First-principles data

Crystal; Space group; Case; Theory; Remark; Work function Φ [eV]; expt.
hcp Y; P63/mmc; (0001) surface, 13.9 Å film; PBEsol; -; 3.32; Y (hcp, P63/mmc): work function 3.1 eV (polycrystal)
TaWC; P3m1, no. 156; (11-20) slab, 6.1 Å film; PBE; -; 3.97; -
Mg3Sn; -; (0001) film, about 10 Å thick, with Cd for the outermost Mg; PBE; -; 3.72; -
Au2Ag; P-3m1, no. 164; (0001) slab, 21.1 Å film; r2SCAN+rVV10; -; 5.07; -
Pb4SnTe5; R-3m, no. 166; (11-20) slab, 6.8 Å film; r2SCAN; doubtful; 4.29; -
Pr; P63/mmc; (0001) surface, 5.6 Å film; PBEsol; -; 3.46; Pr (hexagonal, P63/mmc): work function 2.7 eV (photoelectric)
RuPd4AlI2; I4/mmm, no. 139; two-dimensional crystal, 2 layers; PBE+D3(BJ); -; 4.72; -
PtAl; P4/mmm, no. 123; (110) slab, 18.1 Å film; LDA; -; 4.95; -